Calculated properties

Within DFT (PBEsol), anatase-type TiO2 with Ce occupying 1 of the Ti sites in 16 formula units (stress-free, space group C2, the ideal anatase cell's axes a ≤ b) (remark: the same calculation in PBEsol on the r2SCAN+rVV10 structure missed its lab check) is found to have an ion-clamped dielectric constant in the a direction of 6.78, an ε∞ (E ∥ b) of 6.78 and a high-frequency dielectric constant along c of 6.22.
A substitutional aluminum impurity at the zirconium site in baddeleyite (ZrO2) (total magnetic moment 2 μB for q = +1 and 1 μB for q = 0) was studied in DD-r2SCAN (remark: the same atoms are lower as another defect; such values missed their lab check), where its vertical transition energy for radiative electron capture, initial charge state +1 equals 3.75 eV.
an interstitial O2 molecule in amorphous In-Zn oxide (In:Zn = 1:5) (at a site beside a void where it rests at charge 0 as a triplet O2 molecule, with O bonded to no metal, and O bonded to Zn at 2.34 Å) was studied in DD-PBE0 (remark: a learned potential made the glass; not checked against measurements, and a related check on crystals missed; one site in one model; includes a lasting rearrangement of the glass), where its effective correlation energy U equals 1.55 eV.
Within HISS, a N2_i molecule in a-In-Ga-Zn-O at an In:Ga:Zn atomic ratio of 3:2:1 (relative to gas-phase N2 with the Fermi level at the bottom of the conduction band, in the configuration beside a void that for defect charge 0 is molecular N2, one nitrogen atom bonded to no metal and the other to indium at 2.63 Å) (remark: a learned potential made the glass; not checked against measurements; without dispersion; one site in one model) is found to have a formation energy in charge state 0 of 1.14 eV.
the aqueous oxidation of the Ge-Si bond of Ge(SiH3)F2-SiH3 (a cluster model of SiGe) by H2O2 (3 further explicit waters, etchant at 1 mol/L, multistep oxidation) was studied in ωB97M-V/SMD//B3LYP-D4 (remark: this method missed its lab check; the change with temperature is unreliable; ωB97M-V's barriers for Ge and SiGe are far above those from measured etch rates), where its Gibbs free energy barrier at 80 °C (largest rise from the reactants or any preceding minimum) equals 83.6 kJ/mol and its common logarithm of the transition-state theory (TST) rate per bond per second in 1 molar etchant at 80 °C equals 0.5.
Y–O bond cleavage in YCl2(H2O)-OY(OH)2(H2O) (a cluster model of Y2O3) by OH⁻ in aqueous solution (with 3 extra water molecules treated explicitly, 1 mol L⁻¹ etchant, via hydrolysis) was studied in ωB97M-V/SMD//B3LYP-D4 (remark: this method missed its lab check; includes the metal's uptake of water; the metal may hold too few waters; forms with a further bridge, which can be much lower, were left out), where its Gibbs free energy of the reactant complex relative to the separated reactants at 25 °C equals -94.3 kJ/mol and its Gibbs free energy of the product complex relative to the separated reactants at 25 °C equals -37.8 kJ/mol.
Within vdW-DF2, atomic H adsorbed on TiN(111), with a full layer of O in the places of the next N (surface coverage 1.08 /nm²) (remark: an idealized termination) is found to have a shortest adsorbate–surface H–O distance of 0.97 angstrom.
Within HSEsol, a magnesium–hydrogen defect pair (Mg(Ga)–H(i)) in beta-Ga2O3 (lowest formation energy configuration for each q) (remark: not checked against measurements) is found to have a lowest eigenvalue of the elastic dipole tensor in charge state 0 (positive for lattice expansion) of 0.7 eV, a second-largest principal component of the elastic dipole tensor for charge state 0 (positive if the defect expands the lattice) of 5.3 eV and an elastic dipole tensor, max. principal value (q = 0, > 0 for expansion) of 7.6 eV.
extra H atom at an interstitial site near the amorphous HfO2/amorphous In2O3 interface (within amorphous HfO2, 0.5 Å off interface 2, attached to 1 O in charge state q = +1, to 2 In in charge state q = -1) was studied in DFT (r2SCAN) (remark: one site in one model; shallow levels aren't counted; its depth differs with its charge), where its stable charge state across the a-In2O3 band gap equals 1 e.
An In atom (with a share of the trapped electrons; neighbours O at 2.09, 2.18, 2.23 and 2.28 Å; nearest metal Zn at 2.81 Å; 1.86 Å from the defect) at an O vacancy (charge 0; the missing O was bonded to 2 In and 1 Zn; nearest metals Zn at 1.6 Å, In at 1.9 Å, In at 1.9 Å, Ga at 3.3 Å and Zn at 3.6 Å) in a-InGaZnO4 obtained at a quenching rate of 3 K ps⁻¹ was studied in HSE06 on r2SCAN geometries (remark: such values missed their lab check, which had only other elements; a learned potential made the glass), where its ¹¹⁵In quadrupolar coupling constant C_Q equals 140 MHz and its η (EFG) equals 0.83.
The reaction O-H* + ZrCl4 → O-ZrCl3* + HCl (first ligand exchange) on Si(100)-(2×1), with one OH and one H on each dimer, and every OH on the same side of the row (1.18 nm² cell) was studied in r2SCAN+rVV10 (remark: its k-points omit Γ, so the gap may be too wide), where its lowest unoccupied energy level of the product slab with respect to vacuum, without any gaseous by-product equals -4.43 eV.
rutile-type TiO2 with 2 substitutional Nd on the Ti sublattice and 1 vacancy on the O sublattice per 8-formula-unit cell (lowest in energy of the arrangements tried, relaxed to σij = 0, P1 space group, indexed on the ideal rutile cell with a ≤ b) was studied in PBEsol on r2SCAN+rVV10 geometries (remark: not checked against measurements; the rutile cell is partly reconstructed), where its avg. O Born effective charge (BEC, aa component) equals -2.42 e, its average Z*bb(O) equals -2.50 e and its mean Z*cc(O) equals -2.81 e.